When cubic double perovskite Sr2MnTeO6 is calculated with PBE with spin-orbit coupling in second variation, the PBE orbital magnetic moment of the most magnetic atom is 0.001 Bohr magnetons. When KCrF4 (space group P4/mbm, No. 127) is calculated with PBE with spin-orbit coupling in second variation, the PBE orbital magnetic moment of the most magnetic atom is -0.035 Bohr magnetons. We ran PBE with spin-orbit coupling in second variation on Lu2MnO2I4 (space group P-4m2) and found that its PBE orbital magnetic moment of the most magnetic atom is 0.050 Bohr magnetons.